{"formula": "low-density a-InGaZnO4 (ρ = 5.24 g/cm³)", "case": "O atom (bonded to 1 In and 2 Zn; 2.97 Å from the defect) at interstitial H (charge -1; as H on metal; nearest metals Zn at 1.6 Å, In at 2.0 Å, Ga at 2.9 Å, Ga at 3.1 Å and In at 3.3 Å)", "xc": "HSE06 on r2SCAN geometries", "remark": "such values missed their lab check; a learned potential made the glass; usually not the lowest form at this charge", "NQCC C_Q for ¹⁷O [MHz]": 5.93}